{"formula": "H diffusion along the coincidence interface of Rh(111) with β-Si3N4(0001)", "case": "matched at 25:3 surface cells, rotated by 30°, Si3N4 strained by 2% and 2%", "xc": "PBEsol", "remark": "the same calculation in r2SCAN missed its lab check; an idealized interface", "relative energy of substitutional H, referenced to the most stable H state there [eV]": 0.91, "interstitial H energy relative to the most stable H site there [eV]": 0.00}
{"formula": "H diffusion along the Ru(0001)/N-terminated TiN(111) coincidence interface", "case": "periodic interface cell with 16:13 surface cells, 13.9° between the lattices, TiN strain 0.3% × 0.3%", "xc": "PBEsol", "remark": "the same calculation in r2SCAN missed its lab check; an idealized interface", "relative energy of substitutional H, referenced to the most stable H state there [eV]": 0.52, "interstitial H energy relative to the most stable H site there [eV]": 0.00}
{"formula": "H diffusion along the coincidence interface of Cu(111) with Ta-terminated trigonal Ta2N(0001)", "case": "periodic interface cell with 13:9 surface cells, 13.9° between the lattices, Ta₂N strain -1.2% × -1.2%", "xc": "PBEsol", "remark": "the same calculation in r2SCAN missed its lab check; an idealized interface", "relative energy of substitutional H, referenced to the most stable H state there [eV]": 0.50, "interstitial H energy relative to the most stable H site there [eV]": 0.00}